First-principles data

crystal & case & functional & remark & C_Q (e²qQ/h) of ¹⁷O [MHz] \\
\hline
reduced-density amorphous InGaZnO$_4$ (ρ = 4.75 g cm⁻³) & O atom (bonded to 2 In and 1 Ga; 3.33 Å from the defect) at an O vacancy (charge +2; the missing O was bonded to 1 In, 1 Ga and 1 Zn; nearest metals In at 2.4 Å, Zn at 2.5 Å, Ga at 3.0 Å, Ga at 3.4 Å and Zn at 3.8 Å) & HSE06 on r²SCAN geometries & such values missed their lab check; a learned potential made the glass; includes a lasting rearrangement of the glass & 5.21 \\